Task: estimate the HSE06 result for a neutral Sr vacancy in SrAuO2 (space group C2/m) (24-atom cell, from the pure elements) (remark: doubtful: it includes the strain energy of another functional's geometry).
Answer: formation energy E$_f$ 8.89 eV

Task: estimate the r2SCAN result for a neutral C vacancy (next to 2 Mo, 1 Nb and 3 Ti) in Ti4NbMo3C4 (space group R3m) (24-atom cell, from the pure elements).
Answer: formation energy E$_f$ 2.08 eV

Task: estimate the HSE06 result for a neutral Hf interstitial in HfPd9Bi2 (space group P4/mmm) (24-atom cell, from the pure elements) (remark: doubtful: it includes the strain energy of another functional's geometry).
Answer: formation energy E$_f$ 5.58 eV

Task: estimate the PBEsol result for neutral Ni$_\text{i}$ in Rh-Ni-Al compound Rh$_2$NiAl$_4$ (space group R-3m) (28-atom cell, from the pure elements).
Answer: formation energy E$_f$ -1.17 eV

Task: estimate the vdW-DF2 result for neutral Ag$_\text{i}$ in Sr-Ni-Ag compound Sr$_3$NiAg (space group P-1) (30-atom cell, from the pure elements) (remark: doubtful: it includes the strain energy of another functional's geometry).
Answer: formation energy E$_f$ -0.37 eV

Task: estimate the PBEsol result for neutral Va$_\text{Ge}$ (site 1 of 4) in ordered Sn$_{0.5}$Ge$_{0.5}$ (space group R3m) (32-atom cell, Sn-rich).
Answer: formation energy E$_f$ 1.53 eV

Q: What does r2SCAN give for neutral Yb$_\text{Hg}$ in Yb-Hg compound YbHg (space group Pm-3m) (32-atom cell, Yb-rich)?
A: The formation energy E$_f$ is 0.22 eV.

Task: estimate the r2SCAN result for neutral Va$_\text{Pt}$ in Mg-Rh-Pt-Au compound Mg$_4$Rh$_2$PtAu (space group R-3m) (32-atom cell, from the pure elements).
Answer: formation energy E$_f$ 2.27 eV

Task: estimate the r²SCAN+SOC result for neutral C$_\text{i}$ in Ti$_2$NbC$_2$N (space group I4mm) (30-atom cell, from the pure elements) (remark: doubtful: it includes the strain energy of another functional's geometry).
Answer: formation energy E$_f$ 4.92 eV

Q: What does BEEF-vdW give for neutral Va$_\text{Sn}$ in La-Co-Sn compound La$_5$CoSn (space group P4/mmm) (28-atom cell, from the pure elements) (remark: doubtful: it includes the strain energy of another functional's geometry)?
A: The formation energy E$_f$ is 3.50 eV.

Q: What does SevenNet-0+D3(BJ) (machine-learned potential) give for neutral Va$_\text{As}$ (site 4 of 4) in Al$_7$P$_3$As$_4$ (space group R3m) (42-atom cell, from the pure elements)?
A: The formation energy E$_f$ is 3.15 eV.

Task: estimate the r²SCAN+SOC result for neutral Pd$_\text{Rh}$ (site 2 of 3) in Y-Rh-Pd compound Y$_4$Rh$_3$Pd (space group P4/mmm) (32-atom cell, from the pure elements) (remark: doubtful: it includes the strain energy of another functional's geometry).
Answer: formation energy E$_f$ -0.05 eV

Q: What does HSE06 give for neutral Va$_\text{Mg}$ in magnesium zirconium nitride MgZr$_2$N (space group R3m) (28-atom cell, from the pure elements) (remark: doubtful: it includes the strain energy of another functional's geometry)?
A: The formation energy E$_f$ is 2.41 eV.

Task: estimate the OFR2 result for neutral Va$_\text{As}$ (site 2 of 2) in In$_3$PAsSb (space group Pm) (24-atom cell, from the pure elements) (remark: doubtful: it includes the strain energy of another functional's geometry).
Answer: formation energy E$_f$ 2.46 eV

Q: What does HSE06 give for a neutral Ga vacancy (next to 1 N) in Ga3BNP3 (space group Amm2) (32-atom cell, from the pure elements) (remark: doubtful: it includes the strain energy of another functional's geometry)?
A: The formation energy E$_f$ is 4.04 eV.

Q: What does optB88-vdW give for neutral Bi$_\text{i}$ in Pd-Sn-Bi compound PdSn$_6$Bi$_2$ (space group P31m) (27-atom cell, from the pure elements) (remark: doubtful: it includes the strain energy of another functional's geometry)?
A: The formation energy E$_f$ is 1.97 eV.

Q: What does r2SCAN give for a neutral V-on-Ru antisite in VRuCoGa (space group P4mm) (32-atom cell, from the pure elements) (remark: doubtful)?
A: The formation energy E$_f$ is 0.70 eV.

Task: estimate the r²SCAN+SOC result for a neutral P vacancy in Ca2Rh3P (space group R-3m) (24-atom cell, from the pure elements).
Answer: formation energy E$_f$ 4.04 eV

Q: What does PET-MAD-S 1.6 (machine-learned potential) give for a neutral Ta-on-Mo antisite (next to 8 Mo) in TaMo3 (space group P4/mmm) (32-atom cell, Ta-rich)?
A: The formation energy E$_f$ is -0.56 eV.

Task: estimate the HSE06 result for neutral Va$_\text{Ba}$ in BaNpP$_2$O$_8$ (space group C2/c) (48-atom cell, from the pure elements) (remark: doubtful: it includes the strain energy of another functional's geometry).
Answer: formation energy E$_f$ 11.24 eV

Task: estimate the r²SCAN+SOC result for neutral Sb$_\text{As}$ in ordered AlAs$_{0.25}$Sb$_{0.75}$ (space group P3m1) (72-atom cell, from the pure elements) (remark: doubtful: it includes the strain energy of another functional's geometry).
Answer: formation energy E$_f$ 0.45 eV

Q: What does optB88-vdW give for neutral Te on the Au site in BaLaAuTe3 (space group Cmcm) (36-atom cell, from the pure elements) (remark: doubtful: it includes the strain energy of another functional's geometry)?
A: The formation energy E$_f$ is 1.33 eV.

Q: What does r2SCAN give for a neutral N interstitial in Zr2N2O (space group I4/mmm) (25-atom cell, from the pure elements)?
A: The formation energy E$_f$ is 2.68 eV.

Q: What does BLYP give for neutral Cu$_\text{Pd}$ in MgY$_3$Pd$_2$CuAl$_2$ (space group Amm2) (36-atom cell, from the pure elements) (remark: doubtful: it includes the strain energy of another functional's geometry)?
A: The formation energy E$_f$ is 1.32 eV.

Task: estimate the r²SCAN+rVV10 result for neutral Ge$_\text{i}$ in GeFCl (space group P1) (36-atom cell, from the pure elements) (remark: doubtful: it includes the strain energy of another functional's geometry).
Answer: formation energy E$_f$ 1.98 eV

Q: What does SevenNet-0 (machine-learned potential) give for a neutral Zn vacancy in Sc3ZnO (space group Pm-3m) (40-atom cell, from the pure elements)?
A: The formation energy E$_f$ is 1.63 eV.

Q: What does PBEsol give for neutral Mo$_\text{Ti}$ in titanium molybdenum tantalum silicide TiMo$_2$TaSi$_4$ (space group Pmm2) (32-atom cell, from the pure elements)?
A: The formation energy E$_f$ is 0.97 eV.

Task: estimate the SevenNet-0 (machine-learned potential) result for neutral Va$_\text{Ti}$ in Ti$_2$CSb (space group R-3m) (28-atom cell, from the pure elements).
Answer: formation energy E$_f$ 3.54 eV

Task: estimate the PBEsol result for neutral Va$_\text{Au}$ (next to 3 As) in ordered SrAuP$_{0.5}$As$_{0.5}$ (space group P-6m2) (24-atom cell, from the pure elements).
Answer: formation energy E$_f$ 0.74 eV

Q: What does r2SCAN give for neutral Va$_\text{Pt}$ in platinum aluminum silicide PtAl$_4$Si (space group R-3m) (24-atom cell, from the pure elements)?
A: The formation energy E$_f$ is 4.42 eV.

Q: What does MACE-MPA-0 (machine-learned potential) give for a neutral La vacancy in LaRuCoB2 (space group I-4m2) (25-atom cell, from the pure elements)?
A: The formation energy E$_f$ is 3.51 eV.

Task: estimate the rev-vdW-DF2 result for neutral In$_\text{Ir}$ in iridium indium oxide IrInO$_4$ (space group P2/c) (24-atom cell, from the pure elements) (remark: doubtful: it includes the strain energy of another functional's geometry).
Answer: formation energy E$_f$ -1.10 eV